{"compound": "substitutional Ti on the Al site at the Σ5(310)[001] symmetric tilt grain boundary of CsCl-type RuAl", "system": "areal solute density 3.55 atoms/nm²", "method": "r²SCAN", "remark": "the solute's site lies off the boundary plane", "d_min(Ti-Ru) [Å]": 2.56, "d_min(Ti-Al) [Å]": 2.84, "minimum Ti-Ti internuclear distance [Å]": 2.98, "Bader charge of the Ti solute [e]": 1.48, "GB expansion along the plane normal, referenced to the clean GB [Å]": 0.05}